DFT results

PBEsol+D3 predicts that In₂Al₂PAs₃ in Cmmm (remark: doubtful: it includes the strain energy of another functional's geometry) has a formation energy of -0.11 eV/atom. PBEsol gives Pd₇In in I4/mmm (P = 7.5 GPa) a volume of 14.5 Å³/atom. PBEsol predicts that YAu₂Sn₂ in P4/nmm has a volume of 23.0 Å³/atom. HSE06 gives MgRuO4 in I41/amd a density of 4.287 g/cm³, a mean distance to the nearest neighbour of 1.810 Å, a lattice constant a of 6.755 Å, a lattice constant c of 6.429 Å and a mean distance from the Mg site to its 8 nearest neighbours of 2.288 Å.